Simulation summary

Calculations on rhombohedral FeLaO3 (+2.4% biaxial strain in the (0001) plane, other dimensions held) with AM05 yield a magnetization M of 0.8 Bohr magnetons per atom. Measurements on unstrained FeLaO3 (orthorhombic perovskite, Pnma) find a saturation moment per atom of 0.0088 μB (single crystal, in a saturating field, weak ferromagnetic moment of canted antiferromagnet, bulk).